Computed values

[r2SCAN] ordered CdGe₀.₅Si₀.₅As₂ in #121: calculated band gap = 0.0 eV
[MACE-MPA-0 (machine-learned potential)] NiPd₂Sc₃ in #123, uniaxially strained by -1% along [110]: volume = 17 Å³ per atom
[r2SCAN] ordered CdPbP₁.₅Sb₀.₅ in #5, constrained to the Cd₂Sn₂P₃Sb lattice: lowest optical phonon at the zone centre (negative if imaginary) = 34.39 cm⁻¹
[r2SCAN] cubic potassium tantalate, uniaxially strained by +1.5% along [110]: lowest optical phonon at the zone centre (negative if imaginary) = -79.80 cm⁻¹
[r2SCAN] BiIrSr₂O₆ in #2 (remark: not the ground state; doubtful): formation energy = -1.9 eV per atom
[r2SCAN] AlRuTi₂ in #71: volume = 15 Å³ per atom
[HSEsol] MnP-type IrSi in Pnma: density of states within about 0.4 eV of the Fermi level = 0.279 states/eV per atom
[PET-OMat-S (machine-learned potential)] VAg₂CdS₄ in #82: volume = 23 Å³ per atom